Simulation summary

layer of atomic H on the Si-terminated hexagonal MoSi2(10-11) surface, H coverage of 9.8 atoms/nm²; rev-vdW-DF2 (remark: this method missed its lab check on pure metals); mean E_ads(H) per atom, ref. ½ H2(g), exothermic < 0 -0.28 eV